Computed values

We ran r²SCAN on Mo1 N32 Zr31 (space group Pm-3m, No. 221) and found that its bulk elastic modulus is 265 GPa.

We ran r²SCAN on the (131) surface of Ag4 Ba1 Ga2 (space group Cmmm, No. 65) and found that its specific surface energy is 0.79 J m-2.